crystal & space group & observed & method & remark & calculated band gap [eV] \\
\hline
LaBeC₅ & Amm2, No. 38 & - & r²SCAN & - & 0.00 \\
SbOBr & C2/m, No. 12 & - & HSE & - & 3.09 \\
Hg(IO₃)₂ & P2₁, No. 4 & - & HSE06+D3 & - & 4.30 \\
BiSeBr & Pnma, No. 62 & optical gap 1.54 eV (light polarised E perpendicular to c) & HSE & - & 1.95 \\
Na₂Li₄Br₃Cl₃ & Cm, No. 8 & - & GGA-PBEsol & - & 4.63 \\
SrBON & P2₁/c, No. 14 & - & GW (G₀W₀@r2SCAN) & - & 5.61 \\
Cs₂O₂ & Immm, No. 71 & - & HSE & - & 3.14 \\
RbInSi2Te6 & P1 & - & HSE & - & 2.15 \\
NaBaAlH₆ & F4̄3m, No. 216 & - & DD-r2SCANH with spin-orbit coupling & - & 4.99 \\
Ho₂MgTiO₆ & P2₁, No. 4 & - & HSE & 4f levels left out & 3.74 \\
CaGaC3 & P6/mmm & - & r²SCAN & - & 0.00 \\
Cs₃KLi₂Ga₂F₁₂ & P4̄m2, No. 115 & - & HSE & - & 8.37 \\
CdSnI₄ & Pmma, No. 51 & - & HSE & - & 1.62 \\
MgPdAl2 & Cmcm & - & r²SCAN & - & 0.00 \\
Sn2Re6Se11 & R-3c & - & HSE & - & 1.51 \\
HoGa₃(BO₃)₄ & R32, No. 155 & - & HSE & 4f levels left out & 6.76 \\
RbKSe₃ & Cmc2₁, No. 36 & - & HSE & - & 1.61 \\
K₂Mg₃AgSb₃ & P6̄, No. 174 & - & r²SCAN & - & 0.98 \\
CaHgSn₂O₆ & R3, No. 146 & - & HSE & - & 2.80 \\
Rb₂ScInO₄ & R3̄m, No. 166 & - & HSE & - & 4.19 \\
SrSiP₂ & I4̄2d, No. 122 & - & HSE & - & 1.82 \\
NaAcO₂ & I4₁/amd, No. 141 & - & r²SCAN & - & 2.71 \\
ScOF & Pmmn & - & HSE & - & 6.51 \\
RbMoO₃F & P2₁/m, No. 11 & - & HSE & - & 4.73 \\